[r2SCAN] amorphous Ga-Zn oxide (Ga:Zn = 1:2), O atom (bonded to 2 Ga and 2 Zn; 2.93 Å from the defect) at an O vacancy holding two H (charge 0; as two H on metals; the missing O was bonded to 2 Ga and 1 Zn; nearest metals Zn at 1.7 Å, Ga at 2.3 Å, Ga at 2.3 Å, Zn at 3.4 Å and Ga at 3.4 Å) (remark: not checked against measurements; a learned potential made the glass; with the core hole its sign may differ): initial-state oxygen 1s core-electron binding energy minus its mean value in the film without defects = 1.07 eV, ΔEB(O 1s, initial state) with respect to the same site in the defect-free cell = 0.26 eV
[RPBE on r2SCAN geometries] W2C (ditungsten carbide) in P-31m, Au_i defect (remark: not checked against measurements): Au defect formation energy (reference: elemental bulk Au) = 6.05 eV